1. YGeBi (space group Cmcm, orthorhombic), (001) surface, 12.4 Å thick: vdW-DF-cx (remark: doubtful: it includes the strain energy of another functional's geometry) surface energy per unit area 0.87 J/m^2